First-principles data

Task: estimate the LAK on r²SCAN geometries result for a Ga atom (neighbours O at 1.87, 1.90 and 1.90 Å; nearest metal Ga at 3.03 Å; 1.72 Å from the defect) with the most spin in its sphere at an O vacancy with one H 2.3 Å away (charge 0; as H on metal; the missing O was bonded to 1 In and 2 Ga; the metals nearest to the vacant site are Ga at 1.7 Å, Ga at 2.0 Å, In at 2.2 Å, Zn at 3.1 Å and Ga at 3.2 Å) in In-Ga-Zn oxide (amorphous, 1:4:1 metal atomic ratio) (remark: not checked against measurements; a learned potential made the glass; the isotropic part lacks core polarization; this form is never the stable one in HSE06).
Answer: isotropic ⁶⁹Ga hyperfine coupling 3128 MHz, principal ⁶⁹Ga hyperfine value (smallest in size) 3048 MHz, principal ⁶⁹Ga hyperfine value (middle in size) 3049 MHz and principal ⁶⁹Ga hyperfine value (largest in size) 3286 MHz

Task: estimate the LAK on r²SCAN geometries result for the metal with the most spin at an O vacancy holding one H (charge 0; with one electron trapped on metals) in In-Ga-Zn oxide (amorphous, 4:1:1 metal atomic ratio) (remark: not checked against measurements; a learned potential made the glass; the isotropic part lacks core polarization; such forms are almost never the stable ones; most sites may ionize in a larger cell; some sites aren't minima in HSE06; some sites ionize in HSE06; some sites have a separate and much higher structure than the next lower charge's).
Answer: isotropic ⁶⁹Ga hyperfine coupling (mean over 5 sites where that is Ga) 1472 MHz, isotropic ⁶⁹Ga hyperfine coupling (lowest of 5 sites where that is Ga) 1034 MHz, isotropic ⁶⁹Ga hyperfine coupling (highest of 5 sites where that is Ga) 2194 MHz and scatter (1σ) of the isotropic ⁶⁹Ga hyperfine coupling (over 5 sites where that is Ga) 534 MHz